Computed values

| Crystal | Symmetry | Theory | Median energy of the optical transitions [eV] |
|---|---|---|---|
| Pb$_{2}$ZnF$_{6}$ | I4/mmm, no. 139 | r²SCAN | 8.538 |